First-principles data

## SnPbSeTe [No. 160], (11-20) surface plane, 4.4 Å slab
PBEsol results
ionisation energy: 4.66 eV